{"formula": "amorphous HfO₂ with 6.7 OH/nm²", "case": "reaction O-H* + HfI4 → O-HfI3* + HI at a full inhibitor layer of butanethiol (bound by BuSH + OH* → C4H9S* + H2O; 3.3 per nm²), less one molecule per cell,, 1.19 nm² of surface per supercell", "xc": "optB88-vdW//r2SCAN+rVV10", "remark": "not checked against measurements; an unconfirmed saddle; one patch of a glass that a learned potential made", "ETS − E(separated reactants) [eV]": -0.94, "surface reaction barrier starting from the adsorbed state [eV]": 0.65, "shift of the transition-state energy by the inhibitor, inhibited less uninhibited surface, each at its best site [eV]": 1.04}